DFT results

formula & space group & case & method & tin isomer shift referenced to SnO$_2$ or CaSnO$_3$ [mm/s] & Sn quadrupole splitting [mm/s] & main component V$_{zz}$ of the EFG tensor at Sn [×10²¹ V/m²] & η$_Q$(Sn) \\
\hline
Al$_5$SnSr$_5$ & P-6m2 & 119Sn Mössbauer spectrum & DFT-r2SCAN & 1.93 & -0.26 & 3.10 & 0.00 \\
Hf$_2$Ni$_9$Sn & P4/mmm & 119Sn Mössbauer spectrum & DFT-r2SCAN & 1.38 & -0.09 & 1.03 & 0.00 \\
Hf$_3$Nb$_2$Sn$_3$ & P6$_3$/mcm & 119Sn Mössbauer spectrum & DFT-r2SCAN & 1.56 & -0.96 & 10.5 & 0.83 \\
In4Ga5Sn & P4/nmm & 119Sn Mössbauer spectrum & DFT-r2SCAN & 3.16 & -0.01 & 0.123 & 0.04 \\
Au$_8$MgSn$_2$ & Immm & 119Sn Mössbauer spectrum & DFT-r2SCAN & 2.43 & 0.28 & -3.30 & 0.49 \\
Br$_8$Cs$_2$HgSn$_3$ & R3m & 119Sn Mössbauer spectrum & r2SCAN+rVV10 & 4.25 & -0.36 & 4.14 & 0.47 \\
Al$_3$La$_3$MnSn$_2$ & P-62m & 119Sn Mössbauer spectrum & DFT-r2SCAN & 1.92 & 1.51 & -18.2 & 0.00 \\
SrAg4Sn2 & P42/mnm & 119Sn Mössbauer spectrum & DFT-r2SCAN & 1.98 & 0.83 & -9.21 & 0.75 \\
BiInSn$_2$ & I-42d & 119Sn Mössbauer spectrum & r2SCAN+rVV10 & 2.24 & 1.83 & -20.9 & 0.59 \\
In$_8$MgSn$_2$ & C2/m & 119Sn Mössbauer spectrum & DFT-r2SCAN & 2.50 & -0.49 & 5.82 & 0.31 \\
F$_6$NaRbSn & Pbcn & 119Sn Mössbauer spectrum & DFT-r2SCAN & -0.27 & -0.24 & 2.86 & 0.33 \\
PtScSn & P-62m & 119Sn Mössbauer spectrum & DFT-r2SCAN & 1.56 & 0.71 & -8.12 & 0.54 \\